Calculated properties

We ran r2SCAN on orthorhombic La2Rh2Ir3B4 (Fmmm) and found that its R at λ = 450 nm is 47 %, its R at λ = 550 nm is 49 %, its R at λ = 633 nm is 54 % and its R at λ = 650 nm is 54 %.
When orthorhombic YMgNi2 (Amm2) is calculated with r2SCAN, the R at λ = 450 nm is 51 %, the R at λ = 550 nm is 55 %, the R at λ = 633 nm is 58 % and the R at λ = 650 nm is 59 %.
When CoPtCuGa (F-43m) is calculated with r2SCAN, the R at λ = 450 nm is 55 %, the R at λ = 550 nm is 58 %, the R at λ = 633 nm is 65 % and the R at λ = 650 nm is 66 %.
When In2Bi (Cmcm) is calculated with r2SCAN+rVV10, the R at λ = 450 nm is 80 %, the R at λ = 550 nm is 76 %, the R at λ = 633 nm is 73 % and the R at λ = 650 nm is 73 %.
We ran r2SCAN on ScMoMn4 (F-43m) and found that its R at λ = 450 nm is 54 %, its R at λ = 550 nm is 55 %, its R at λ = 633 nm is 55 % and its R at λ = 650 nm is 55 %.
When Y2Ni4IrAs3 (P-4m2) is calculated with r2SCAN, the R at λ = 450 nm is 47 %, the R at λ = 550 nm is 49 %, the R at λ = 633 nm is 52 % and the R at λ = 650 nm is 52 %.
When tetragonal Sr2PdAu3Sn4 (P-4m2) is calculated with r2SCAN, the R at λ = 450 nm is 44 %, the R at λ = 550 nm is 48 %, the R at λ = 633 nm is 58 % and the R at λ = 650 nm is 60 %.
We ran r2SCAN on Pd9Au2Sn (P4/mmm) and found that its R at λ = 450 nm is 56 %, its R at λ = 550 nm is 61 %, its R at λ = 633 nm is 67 % and its R at λ = 650 nm is 67 %.
We ran r2SCAN on HfNbMoZn (P4mm) and found that its R at λ = 450 nm is 50 %, its R at λ = 550 nm is 51 %, its R at λ = 633 nm is 56 % and its R at λ = 650 nm is 57 %.
When Mo2Rh5Ir (Amm2) is calculated with r2SCAN, the R at λ = 450 nm is 72 %, the R at λ = 550 nm is 67 %, the R at λ = 633 nm is 67 % and the R at λ = 650 nm is 66 %.
When Ca3Ga2Al4 (C2/m) is calculated with r2SCAN, the R at λ = 450 nm is 58 %, the R at λ = 550 nm is 58 %, the R at λ = 633 nm is 58 % and the R at λ = 650 nm is 58 %.
We ran r2SCAN on tetragonal HfPtCu (I4mm) and found that its R at λ = 450 nm is 42 %, its R at λ = 550 nm is 42 %, its R at λ = 633 nm is 41 % and its R at λ = 650 nm is 41 %.
We ran r2SCAN on cubic NiAuBi (F-43m) and found that its R at λ = 450 nm is 55 %, its R at λ = 550 nm is 66 %, its R at λ = 633 nm is 62 % and its R at λ = 650 nm is 62 %.
We ran r2SCAN on orthorhombic Ba2Pd5Ag5 (Pmmm) and found that its R at λ = 450 nm is 52 %, its R at λ = 550 nm is 54 %, its R at λ = 633 nm is 57 % and its R at λ = 650 nm is 57 %.
When tetragonal Mg4AuGa (P4/mmm) is calculated with r2SCAN, the R at λ = 450 nm is 60 %, the R at λ = 550 nm is 56 %, the R at λ = 633 nm is 73 % and the R at λ = 650 nm is 74 %.
We ran r2SCAN+rVV10 on tetragonal Y2Bi (I4/mmm) and found that its R at λ = 450 nm is 41 %, its R at λ = 550 nm is 35 %, its R at λ = 633 nm is 35 % and its R at λ = 650 nm is 35 %.
When CaY3Rh8 (R3m) is calculated with r2SCAN, the R at λ = 450 nm is 59 %, the R at λ = 550 nm is 61 %, the R at λ = 633 nm is 71 % and the R at λ = 650 nm is 72 %.
We ran r2SCAN on orthorhombic La3Cu4Ge4 (Immm) and found that its R at λ = 450 nm is 43 %, its R at λ = 550 nm is 44 %, its R at λ = 633 nm is 44 % and its R at λ = 650 nm is 44 %.
When tetragonal Gd2SnH2 (I4/mmm) is calculated with r2SCAN, the R at λ = 450 nm is 51 %, the R at λ = 550 nm is 44 %, the R at λ = 633 nm is 45 % and the R at λ = 650 nm is 45 %.
We ran r2SCAN on rhombohedral BaPt3In4 (R-3m) and found that its R at λ = 450 nm is 44 %, its R at λ = 550 nm is 68 %, its R at λ = 633 nm is 69 % and its R at λ = 650 nm is 69 %.
When ScHf2Zr (Imm2) is calculated with r2SCAN, the R at λ = 450 nm is 55 %, the R at λ = 550 nm is 59 %, the R at λ = 633 nm is 53 % and the R at λ = 650 nm is 52 %.
When monoclinic Mg2Ag3 (C2/m) is calculated with r2SCAN, the R at λ = 450 nm is 71 %, the R at λ = 550 nm is 63 %, the R at λ = 633 nm is 71 % and the R at λ = 650 nm is 77 %.
When rhombohedral ZrMoC2 (R-3m) is calculated with r2SCAN, the R at λ = 450 nm is 44 %, the R at λ = 550 nm is 52 %, the R at λ = 633 nm is 49 % and the R at λ = 650 nm is 51 %.
When Y2MgSn9 (P4/mmm) is calculated with r2SCAN, the R at λ = 450 nm is 75 %, the R at λ = 550 nm is 78 %, the R at λ = 633 nm is 81 % and the R at λ = 650 nm is 81 %.